RbCrI3 (C2/m, no. 12), (1 0 0) facet, 13.6 Å slab by r2SCAN → magnetic moment 0.80 μ_B/atom
Ti6MoCo5 (Immm, no. 71), (0 0 1) facet, 12.6 Å slab by r2SCAN (remark: doubtful) → magnetic moment 0.14 μ_B/atom